amorphous SiO2 with 4.1 OH per nm², reaction O-H* + Hf(MeCp)2Me2 → O-Hf(MeCp)2Me* + CH4 (Hf(MeCp)2Me2 = dimethylbis(methylcyclopentadienyl)hafnium) at a full inhibitor layer of bis(dimethylamino)dimethylsilane (bound by SiMe2(NMe2)2 + H* → SiC4H12N* + C2H7N; 2.1 per nm²), less one molecule per cell,, 1.45 nm² cell | ωB97M-V//r2SCAN+rVV10 (remark: not checked against measurements; one patch of a glass that a learned potential made; the reference layer relaxed to a lower form; the slab has a lower form) | apparent barrier (transition state vs. separated reactants) -0.13 eV | transition-state energy relative to the adsorbed state 0.92 eV | ΔE$_{TS}$, inhibited minus uninhibited surface, each at its best site 0.33 eV | reaction energy with the products still adsorbed, referenced to the separated reactants -2.27 eV | reaction energy from the separated reactants to the separated products -2.28 eV